Computed values

r2SCAN meta-GGA run on Sr2Co2P2N (C2/m, monoclinic) finished: bulk modulus = 76 GPa
r2SCAN meta-GGA run on La2Cu2O5 (C2/m, monoclinic) finished: bulk modulus = 126 GPa
r2SCAN meta-GGA run on Pd2InGe (P21/m, monoclinic) finished: bulk modulus = 116 GPa
r2SCAN+rVV10 run on ScInTe3 (Cmc21, orthorhombic) finished: bulk modulus = 27 GPa
r2SCAN meta-GGA run on W2NiB2 (Immm, orthorhombic) finished: bulk modulus = 347 GPa
r2SCAN meta-GGA run on Zr3Ir2CuZnAl2 (Amm2, orthorhombic) finished: bulk modulus = 158 GPa
r2SCAN meta-GGA run on Co3CuAl4 (P4/mmm) finished: bulk modulus = 165 GPa
r2SCAN meta-GGA run on CuMn2S4 (Fd-3m, cubic) finished: bulk modulus = 88 GPa